DFT results

crystal  case  method  remark  result
Si(110) surface with its remaining dangling bonds terminated by H  reaction C2H4(g) → C2H4* (addition to dangling bonds; one C atom bonds to each site) at two top atoms that face each other across a trough (bare Ge and bare Ge), lateral cell area of 1.25 nm²  r2SCAN+rVV10  -  ZPE(TS) − ZPE(adsorbed state) -0.02 eV; difference in zero-point energy between the transition state and the separated reactants 0.05 eV; zero-point vibrational contribution to ΔE_ads in the pre-reaction state 0.07 eV; ZPE correction to the reaction energy, separated reactants → product 0.11 eV
otherwise H-covered Al₀.₅Ga₀.₅N(0001) surface  reaction CH3* + H* → CH4(g) (recombinative desorption) at two neighbouring top atoms (Ga-CH3 and Ga-H), top layer 75% H-covered, surface cell of 1.02 nm²  r2SCAN+rVV10  one random arrangement of the alloy  ΔZPE‡ -0.08 eV; zero-point energy correction to ΔE, products separated 0.01 eV